Computed values

Formula, Space group, Case, Functional, Remark, Result
Al2AsSb, R3m, "+1% biaxial strain in the (0001) plane, other dimensions held", DFT (PBEsol), -, strain energy per atom 2.260 meV/atom; avg. in-plane stress (+ = tension) 1.408 GPa
zinc blende aluminum monophosphide, "F-43m, #216", +1.6% equibiaxial strain in (110), GFN1-xTB (tight binding), -, strain energy per atom 4.570 meV/atom; avg. in-plane stress (+ = tension) 2.110 GPa
CaF2-type cobalt disilicide, -, -3% axial strain in the [111] direction, GFN1-xTB (tight binding), -, strain energy per atom 6.321 meV/atom; uniaxial normal stress (compression negative) -5.177 GPa
Zr3Cu4Ge2, "P-62m, #189", "uniaxial [1-100] strain of +2%, laterally clamped", PET-MAD-S 1.6 (machine-learned potential), -, strain energy per atom 3.735 meV/atom; uniaxial normal stress (compression negative) 3.770 GPa
InGa2N3, "P3m1, #156", +2.4% axial strain in the [1-100] direction, GFN1-xTB (tight binding), -, strain energy per atom 2.933 meV/atom; uniaxial normal stress (compression negative) 2.730 GPa
Y2InGa3N6, P31m, -3% biaxial strain in the (0001) plane, PET-MAD-S 1.6 (machine-learned potential), -, strain energy per atom 18.15 meV/atom; avg. in-plane stress (+ = tension) -7.152 GPa
La2Pt3Pd3, "P-4m2, #115", +2% equibiaxial strain in (100), DFT (PBEsol), -, strain energy per atom 7.629 meV/atom; avg. in-plane stress (+ = tension) 3.207 GPa
LuScSi2O7, "C2, #5", shear strain of +3.6% between the [010] and [001] directions, DFT (PBEsol), -, strain energy per atom 3.524 meV/atom; τ_shear 2.625 GPa; mh* (harmonic average over directions) 2.485 m0
willemite-II trisilicon tetranitride, -, -2% axial strain in the [111] direction, DFT-LDA, -, strain energy per atom 6.374 meV/atom; uniaxial normal stress (compression negative) -10.59 GPa
ZnSnO3, R3c, -1.2% biaxial strain in the (0001) plane, rev-vdW-DF2, -, strain energy per atom 3.241 meV/atom; avg. in-plane stress (+ = tension) -4.106 GPa
zinc telluride, "P6_3mc, #186", +0.5% axial strain in the [0001] direction, DFT (PBEsol), -, strain energy per atom 0.120 meV/atom; uniaxial normal stress (compression negative) 0.425 GPa
wurtzite beryllium telluride, "P6_3mc, #186", +0.75% equibiaxial strain in (0001), DFT (PBE), -, strain energy per atom 0.880 meV/atom; avg. in-plane stress (+ = tension) 1.028 GPa
In3P2As, "Cc, #9", -0.5% axial strain in the [001] direction, DFT (PBEsol), -, strain energy per atom 0.200 meV/atom; uniaxial normal stress (compression negative) -0.414 GPa
cristobalite-like boron orthophosphate, -, "(001) in-plane biaxial strain of +2.25%, no out-of-plane cell relaxation", r²SCAN+D3(BJ), -, strain energy per atom 2.187 meV/atom; avg. in-plane stress (+ = tension) 2.560 GPa
TiGeO4, "P-42_1m, #113", "(001) in-plane biaxial strain of -2.25%, no out-of-plane cell relaxation", CHGNet 0.3.0+D3(BJ) (machine-learned potential), -, strain energy per atom 14.40 meV/atom; avg. in-plane stress (+ = tension) -10.96 GPa
cubic lanthanum aluminium oxide, -, +1.6% equibiaxial strain in (001), PET-MAD-S 1.6 (machine-learned potential), -, strain energy per atom 6.266 meV/atom; avg. in-plane stress (+ = tension) 5.630 GPa
MnCoNi6, "C2/m, #12", -1% equibiaxial strain in (001), MEAM (force field), -, strain energy per atom 2.039 meV/atom; avg. in-plane stress (+ = tension) -2.962 GPa
Ni3Al4, "C2/m, #12", -0.5% axial strain in the [010] direction, MEAM (force field), doubtful: it relaxed to a cell whose proportions differ from the given one's by over 8%, strain energy per atom 0.130 meV/atom; uniaxial normal stress (compression negative) -0.587 GPa
Zn2SSe, "P-4m2, #115", +2.25% equibiaxial strain in (001), DFT (PBEsol), -, strain energy per atom 4.758 meV/atom; avg. in-plane stress (+ = tension) 1.750 GPa
Cu3Au-type Pt3Ni, -, "(001) in-plane biaxial strain of +1%, no out-of-plane cell relaxation", MEAM (force field), -, strain energy per atom 4.812 meV/atom; avg. in-plane stress (+ = tension) 5.308 GPa
Al4Se3S, "P3m1, #156", "(0001) in-plane biaxial strain of -1.5%, no out-of-plane cell relaxation", PBEsol+D3, -, strain energy per atom 4.319 meV/atom; avg. in-plane stress (+ = tension) -2.038 GPa
Cd3S2Te, "P3m1, #156", -3% equibiaxial strain in (0001), CHGNet 0.3.0 (machine-learned potential), -, strain energy per atom 7.503 meV/atom; avg. in-plane stress (+ = tension) -1.343 GPa
Hf4AlN3, "P6_3/mmc, #194", -1% equibiaxial strain in (0001), PET-OMAD-S (machine-learned potential), -, strain energy per atom 2.842 meV/atom; avg. in-plane stress (+ = tension) -3.471 GPa
zinc blende carborundum, -, "(001) in-plane biaxial strain of +1%, no out-of-plane cell relaxation", PET-MAD-S 1.6 (machine-learned potential), -, strain energy per atom 3.086 meV/atom; avg. in-plane stress (+ = tension) 4.676 GPa
Si5GeN8, "Pm, #6", -1.6% equibiaxial strain in (100), SevenNet-l3i5 (machine-learned potential), -, strain energy per atom 7.537 meV/atom; avg. in-plane stress (+ = tension) -6.973 GPa
Fe5Co4Pd, "P4/mmm, #123", +1% equibiaxial strain in (001), EAM (force field), doubtful: it relaxed to a cell whose proportions differ from the given one's by over 8%, strain energy per atom 0.812 meV/atom; avg. in-plane stress (+ = tension) 1.184 GPa
Mg2Zn5O7, "Cm, #8", "(001) in-plane biaxial strain of +2.4%, no out-of-plane cell relaxation", SevenNet-0 (machine-learned potential), -, strain energy per atom 12.32 meV/atom; avg. in-plane stress (+ = tension) 6.335 GPa
HfTi3O8, Cm, -1% biaxial strain in the (100) plane, PET-OMAD-S (machine-learned potential), doubtful, strain energy per atom 1.664 meV/atom; avg. in-plane stress (+ = tension) -2.116 GPa
NbW, Cmmm, +0.75% uniaxial strain along [010], PET-OMat-S (machine-learned potential), -, strain energy per atom 0.430 meV/atom; uniaxial normal stress (compression negative) 1.114 GPa
Au5Sn, "R32, #155", +1.5% equibiaxial strain in (0001), DFT (PBEsol), "doubtful: the k-mesh, or the interpolation on it, may be too coarse", strain energy per atom 3.946 meV/atom; avg. in-plane stress (+ = tension) 2.085 GPa
cubic aluminium nitride, "F-43m, #216", "(111) in-plane biaxial strain of +2.25%, no out-of-plane cell relaxation", DFT (PBEsol), -, strain energy per atom 16.23 meV/atom; avg. in-plane stress (+ = tension) 10.68 GPa
PtPdSi2, "Pmc2_1, #26", +2% equibiaxial strain in (001), PET-OMat-S (machine-learned potential), -, strain energy per atom 7.632 meV/atom; avg. in-plane stress (+ = tension) 3.780 GPa